Q: What does HISS give for the (110) surface of Pt3Cu2 in P4/m (17.2 Å film)?
A: The work function is 4.94 eV.

Task: estimate the HISS result for Co2NiGa3 (110) in P4/mmm, No. 123 (t_film = 3.9 Å).
Answer: work function 4.57 eV

Task: estimate the GGA-PBEsol result for TaSi2C3 (100) in I-4m2, No. 119 (t_film = 7.9 Å).
Answer: work function 4.38 eV

Q: What does GGA-PBEsol give for Li2RuSnO6 (100) in Pnn2, No. 34 (t_film = 9.8 Å) (remark: doubtful)?
A: The work function is 6.08 eV.